According to r²SCAN, TiCoPt (Cmcm) has a size of the spin moment per titanium atom with spin-orbit interaction included of 0.35 μB and a size of the spin moment per cobalt atom with spin-orbit interaction included of 1.38 μB.

At the r²SCAN level, HfFeIrIn (F$\bar{4}$3m) shows a size of the spin moment per iron atom with spin-orbit interaction included of 2.54 μB.

According to r²SCAN, HfTiFeIr (F$\bar{4}$3m) has a size of the spin moment per hafnium atom with spin-orbit interaction included of 0.18 μB, a size of the spin moment per titanium atom with spin-orbit interaction included of 0.50 μB, a size of the spin moment per iron atom with spin-orbit interaction included of 1.96 μB, a size of the spin moment per iridium atom with spin-orbit interaction included of 0.17 μB and a net μ$_{spin}$ (SOC) of 0.98 μB per formula unit.

At the r²SCAN level, Nb2Fe3Ir (P63/mmc) shows a size of the spin moment per iron atom with spin-orbit interaction included of 2.69 μB.